Si4C3Ge (Pmn21, no. 31), P substitutional on C (site 1 of 3), 1 out of 12 by DFT-r2SCAN → substitution energy 1.66 eV
Sn4Ge4SeTe7 (P1, no. 1), neutral Se antisite on the Ge site (site 1 of 4), 32 atoms per supercell, pure elements as reference by DFT (LDA) (remark: doubtful: it includes the strain energy of another functional's geometry) → formation energy 1.07 eV
Ti2WMoC3 (P1), Ta substituting for Mo, 1 in 4 by MS0 (remark: doubtful: it includes the strain energy of another functional's geometry) → substitution energy -0.73 eV
La2Co2Pb3GeSi2 (C2, no. 5) by DFT-HSE06 → theoretical band gap 0.00 eV
Ga6N5P (R3), neutral N vacancy (site 3 of 3), 24-atom cell by r2SCAN+D3(BJ)-ATM → net spin moment of the cell 1 μB, largest spin moment on one atom 0.111 μB
Ni4Al(001) surface (Imma, no. 74), t_film = 17.8 Å by DFT-HSE06 (remark: doubtful: the cells may be in different spin or electronic states, so their differences needn't come from the stated change) → net magnetic moment 0.46 μB/atom
Y2CN2O2(11-20) surface (P-3m1, no. 164), t_film = 9.2 Å by MVS → electron affinity 0.87 eV
WMoS4 (Cm), sheet, 2 layers by rev-vdW-DF2 → cleavage energy 0.40 J/m2